[r2SCAN] RhZn2Al (I4/mmm): interband ε2 averaged over 800–2500 nm = 11
[r²SCAN+rVV10] Cu2BeSnTe4 (I-4): calculated Eg = 0.26 eV